DFT results

crystal, space group, method, remark, result
Cu2CdCl4, P-42m, DFT-PBEsol, -, elastic constant C13 20.72 GPa; elastic constant C33 31.04 GPa; elastic constant C44 9.79 GPa; Poisson's ratio (Hill) 0.358; vL (polycrystal) 2.926 km s⁻¹; polycrystalline shear wave velocity 1.378 km s⁻¹
Bi2Pd, I4/mmm, DFT (r2SCAN), -, elastic constant C13 39.80 GPa; elastic constant C33 60.89 GPa; elastic constant C44 9.33 GPa; Poisson's ratio (Hill) 0.383; vL (polycrystal) 2.524 km s⁻¹; polycrystalline shear wave velocity 1.098 km s⁻¹
ZrRuZn2, No. 123, DFT-PBEsol, -, elastic constant C13 104.3 GPa; elastic constant C33 205.8 GPa; elastic constant C44 68.56 GPa; free-carrier plasma energy averaged over all directions 5.827 eV; unscreened plasma energy in the basal plane 6.274 eV; c-axis unscreened plasma energy 4.809 eV
ZrIr2Pd, No. 123, DFT-PBEsol, -, elastic constant C13 201.2 GPa; elastic constant C33 381.8 GPa; elastic constant C44 174.8 GPa; free-carrier plasma energy averaged over all directions 5.616 eV; unscreened plasma energy in the basal plane 5.892 eV; c-axis unscreened plasma energy 5.017 eV
MnRh4, No. 87, DFT-PBEsol, not the ground state, elastic constant C13 180.9 GPa; elastic constant C33 355.5 GPa; elastic constant C44 183.6 GPa; largest local magnetic moment (spin contribution) 2.966 Bohr magnetons; Poisson's ratio (Hill) 0.257; vL (polycrystal) 6.093 km s⁻¹
IrAgCu2, P4/mmm, DFT (LDA), -, elastic constant C13 204.5 GPa; elastic constant C33 215.6 GPa; elastic constant C44 125.3 GPa; Poisson's ratio (Hill) 0.371; vL (polycrystal) 4.648 km s⁻¹; polycrystalline shear wave velocity 2.102 km s⁻¹
PtPdCuSn, No. 119, DFT-PBEsol, -, elastic constant C13 167.7 GPa; elastic constant C33 232.3 GPa; elastic constant C44 63.69 GPa; free-carrier plasma energy averaged over all directions 6.619 eV; unscreened plasma energy in the basal plane 5.545 eV; c-axis unscreened plasma energy 8.363 eV
BeHgGeSe4, I-4, DFT-PBEsol, -, elastic constant C13 36.39 GPa; elastic constant C33 63.91 GPa; elastic constant C44 32.79 GPa; Poisson's ratio (Hill) 0.275; vL (polycrystal) 3.495 km s⁻¹; polycrystalline shear wave velocity 1.947 km s⁻¹
Pt2AuCu, No. 123, DFT-PBEsol, -, elastic constant C13 200.3 GPa; elastic constant C33 254.7 GPa; elastic constant C44 66.12 GPa; free-carrier plasma energy averaged over all directions 6.739 eV; unscreened plasma energy in the basal plane 7.006 eV; c-axis unscreened plasma energy 6.170 eV
Mn2AlPb, No. 107, DFT-PBEsol, -, elastic constant C13 73.57 GPa; elastic constant C33 202.7 GPa; elastic constant C44 52.10 GPa; Poisson's ratio (Hill) 0.268; vL (polycrystal) 4.875 km s⁻¹; polycrystalline shear wave velocity 2.744 km s⁻¹
BaPdNiSi, No. 160, DFT-PBEsol, -, elastic constant C13 41.77 GPa; elastic constant C33 111.6 GPa; elastic constant C44 13.34 GPa; free-carrier plasma energy averaged over all directions 5.419 eV; unscreened plasma energy in the basal plane 6.452 eV; c-axis unscreened plasma energy 2.200 eV
MgMoBr6, R-3, DFT (r2SCAN), -, elastic constant C13 18.32 GPa; elastic constant C33 61.04 GPa; elastic constant C44 20.79 GPa; largest local magnetic moment (spin contribution) 1.751 Bohr magnetons; Poisson's ratio (Hill) 0.229; vL (polycrystal) 3.394 km s⁻¹
Ca3Al2Te6, R3, DFT-PBEsol, -, elastic constant C13 7.58 GPa; elastic constant C33 32.83 GPa; elastic constant C44 6.97 GPa; Poisson's ratio (Hill) 0.349; vL (polycrystal) 2.638 km s⁻¹; polycrystalline shear wave velocity 1.269 km s⁻¹
TaCu2Al, P4/mmm, DFT (r2SCAN), -, elastic constant C13 140.2 GPa; elastic constant C33 209.3 GPa; elastic constant C44 127.3 GPa; Poisson's ratio (Hill) 0.306; vL (polycrystal) 5.157 km s⁻¹; polycrystalline shear wave velocity 2.727 km s⁻¹
HfTiAg2, No. 99, DFT-PBEsol, -, elastic constant C13 112.9 GPa; elastic constant C33 166.8 GPa; elastic constant C44 87.79 GPa; Poisson's ratio (Hill) 0.311; vL (polycrystal) 4.475 km s⁻¹; polycrystalline shear wave velocity 2.345 km s⁻¹
TePBr, No. 156, DFT (LDA), -, elastic constant C13 19.58 GPa; elastic constant C33 43.16 GPa; elastic constant C44 17.95 GPa; Poisson's ratio (Hill) 0.243